Calculated properties

Calculations on a gas-phase ligand-exchange intermediate (reactants NbF5 + In(CH3)3, products Nb(CH3)F4 + In(CH3)2F) (singlet spin state, old bonds retained alongside the new) with ωB97X-D3(BJ) yield a d(Nb–F) for the bond broken by the reaction of 2.01 Å, a Mayer bond order of the Nb–F bond broken in the reaction of 0.55, a d(In–C) for the bond broken by the reaction of 2.40 Å, a Mayer bond order of the In–C bond broken in the reaction of 0.31, a Nb–C distance (bond formed in the reaction) of 2.35 Å and a Nb-C Mayer bond order (bond formed by the reaction) of 0.79.

With ωB97X-D3(BJ), we obtain for NbH3F2 + H2 → NbH4F + HF (gas-phase protonolysis) an internuclear separation of the reacting Nb–F bond in the first reactant of 1.85 Å, a MBO of the reacting Nb–F bond in reactant 1 of 0.96, a Nb partial charge in the first reactant (Hirshfeld scheme) of 0.81 e, a length of the H-H bond of the second reactant that undergoes reaction of 0.76 Å and a MBO of the reacting H–H bond in reactant 2 of 1.00.